Relaxed structures from a DFT study of the reaction Al(CH3)3* → Al(CH3)2* + CH3* on Mo(321) precovered with 7.2 Cl per nm²

They can include metastable forms and reference structures, such as a clean host or a free molecule. Learned potentials proposed many of the starting structures, and made any amorphous part.

A slab (Cl8Mo66), relaxed in rev-vdW-DF2 with the first 30 atoms held:
74
Lattice="9.9571 0 0 -1.9914 11.1768 0 0 0 25" pbc="T T F"
Mo 0 0 6
Mo 7.966 1.863 6
Mo 5.974 3.726 6
Mo 3.983 5.588 6
Mo 1.991 7.451 6
Mo 0 9.314 6
Mo 2.987 0.532 6.841
Mo 0.996 2.395 6.841
Mo 8.961 4.258 6.841
Mo 6.97 6.121 6.841
Mo 4.978 7.983 6.841
Mo 2.987 9.846 6.841
Mo 5.974 1.065 7.683
Mo 3.983 2.927 7.683
Mo 1.991 4.79 7.683
Mo 0 6.653 7.683
Mo 7.966 8.516 7.683
Mo 5.974 10.379 7.683
Mo 8.961 1.597 8.525
Mo 6.97 3.46 8.525
Mo 4.978 5.322 8.525
Mo 2.987 7.185 8.525
Mo 0.996 9.048 8.525
Mo -0.996 10.911 8.525
Mo 3.983 0.266 9.366
Mo 1.991 2.129 9.366
Mo 0 3.992 9.366
Mo 7.966 5.854 9.366
Mo 5.974 7.717 9.366
Mo 3.983 9.58 9.366
Mo 6.986 0.808 10.232
Mo 5.001 2.656 10.205
Mo 3.002 4.535 10.226
Mo 1.013 6.408 10.221
Mo -0.978 8.265 10.212
Mo 6.996 10.123 10.211
Mo 6.009 5.018 11.049
Mo 4.015 6.907 11.046
Mo 0.049 1.313 11.063
Mo 8.005 3.169 11.072
Mo 2.03 8.774 11.076
Mo 0.041 10.624 11.108
Mo 6.981 7.457 11.805
Mo 3.007 1.871 11.893
Mo 1.007 3.758 11.857
Mo -0.997 5.59 11.894
Mo 5.021 9.32 11.872
Mo 3.002 11.175 11.897
Mo 7.973 0.455 12.73
Mo 3.999 4.212 12.711
Mo 5.966 2.303 12.812
Mo 1.98 6.018 12.779
Mo -0.002 7.867 12.789
Mo 7.968 9.782 12.788
Mo 4.963 6.663 13.428
Mo 0.993 1.245 13.498
Mo 8.971 2.932 13.471
Mo 6.949 4.918 13.471
Mo 3.019 8.529 13.457
Mo 1.006 10.421 13.555
Mo 7.857 7.132 14.325
Mo 5.993 8.906 14.259
Mo 4.015 1.566 14.351
Mo 1.931 3.459 14.37
Mo -0.024 5.278 14.392
Mo 3.974 10.849 14.381
Cl 7.058 3.091 15.119
Cl 1.226 8.472 15.119
Cl -1.07 10.645 15.128
Cl 3.761 3.382 15.998
Cl 5.551 10.107 16.251
Cl 4.722 0.362 16.381
Cl 0.695 4.022 16.389
Cl 8.784 6.576 16.402
